DFT results

[HSE06 ΔSCF on r2SCAN geometries] amorphous phase of In-Ga-Zn-O with 1:4:1 cation stoichiometry, Ga atom (with a share of the trapped electrons; neighbours O at 1.83, 1.88 and 1.94 Å; nearest metal Zn at 2.40 Å; 1.74 Å from the defect) at an O vacancy (charge 0; the missing O was bonded to 1 Ga and 2 Zn; nearest metals Zn at 1.5 Å, Ga at 1.7 Å, Zn at 1.9 Å, Ga at 3.2 Å and In at 3.6 Å) (remark: not checked against measurements; a learned potential made the glass; includes a lasting rearrangement of the glass): EB(Ga 2p) − ⟨EB(Ga 2p, defect-free film)⟩ = -0.55 eV